First-principles data

Formula & Case & Functional & Remark & Zr 3d5/2 binding energy (referenced to the vacuum level of the adsorbate-free surface, calibrated to one measured line) [eV] \\
\hline
bare m-ZrO₂(-111) surface & surface Zr atom (bonded to 7 O, and to O of the adsorbate; 1.4 Å below the adsorbate-free surface's top heavy atom) beside reacted SiMe3(OMe) (split into C3H9Si (on O) and CH3O (on Zr)), surface coverage 0.75 nm⁻² & PBEsol ΔSCF on r2SCAN+rVV10 geometries & its lab check passed, but had no case like this; its calibration, in a metal, may not carry over; other products may be lower; less sure for a transition metal in a compound & 186.14 \\